First-principles data

When the (11-20) surface of CsO3Cl (R3m) (9.5 Å film) is calculated with SevenNet-0 (machine-learned potential), the surface energy γ is 0.09 J m-2. When a (101̄0) slab of Nb₂RuCo₃ (P6₃/mmc) (film thickness 8.2 Å) is calculated with r²SCAN, the surface energy γ is 2.57 J m-2. When a (112̄0) slab of Pt₇Ni₂ (P3̄1m) (film thickness 9.4 Å) is calculated with HSE06 (remark: doubtful: it includes the strain energy of another functional's geometry), the surface energy γ is 1.94 J m-2. When a (110) slab of NiBiO₄ (I4₁md) (film thickness 7.1 Å) is calculated with MACE-MPA-0 (machine-learned potential), the surface energy γ is 0.53 J m-2. When a (101̄0) slab of Sc₂Ni₃Si (P6₃/mmc) (film thickness 12.8 Å) is calculated with PET-OMat-S (machine-learned potential), the surface energy γ is 1.68 J m-2. We ran r²SCAN on a (100) slab of BaSrRhO₃ (C2/m) (film thickness 13.0 Å) and found that its surface energy γ is 0.62 J m-2. We ran r²SCAN on a (010) slab of BaSr₅O₆ (C2/m) (film thickness 5.5 Å) and found that its surface energy γ is 1.55 J m-2. When the (001) surface of InP (P42/mnm) (6.2 Å film) is calculated with vdW-DF3-opt2 (remark: doubtful: it includes the strain energy of another functional's geometry), the surface energy γ is 0.76 J m-2. Experiment gives InP (F-43m) a surface energy of 0.86 J/m² ((110) face, fracture surface energy). We ran LDA on the (10-10) surface of ZrCu2Ga (P63/mmc) (10.8 Å film) (remark: doubtful: it includes the strain energy of another functional's geometry) and found that its surface energy γ is 2.36 J m-2. We ran r²SCAN on the (110) surface of Mg2Sc2Co (I4/mmm) (8.8 Å film) and found that its surface energy γ is 1.24 J m-2. When a (001) slab of CaMgIn (Pnma) (film thickness 13.1 Å) is calculated with r²SCAN+SOC (remark: doubtful: it includes the strain energy of another functional's geometry), the surface energy γ is 0.83 J m-2. When a (112̄0) slab of AlBNP (P3m1) (film thickness 4.7 Å) is calculated with HSE06, the surface energy γ is 1.49 J m-2. When a (101̄1) slab of Ca₃Mg₄Y₂ (P3̄m1) (film thickness 12.9 Å) is calculated with HISS (remark: doubtful: it includes the strain energy of another functional's geometry), the surface energy γ is 0.78 J m-2. When the (101) surface of Tl2WBr6 (I4/m) (5.9 Å film) is calculated with PBEsol, the surface energy γ is 0.05 J m-2. When the (101) surface of Cs2TeI4 (I4/mmm) (6.4 Å film) is calculated with HSE06, the surface energy γ is 0.05 J m-2. We ran r²SCAN on a (010) slab of gallium tantalate (GaTaO₄) (Pbcn) (film thickness 5.8 Å) and found that its surface energy γ is 0.72 J m-2.